First-principles data

PBEsol run on rhombohedral Ti2PbN in R-3m, no. 166 finished: incompressibility = 132 GPa
WC run on rhombohedral LiLa2FeO6 in R-3, no. 148, +1.5% [0001] uniaxial strain (remark: not the ground state) finished: computed bandgap = 0.77 eV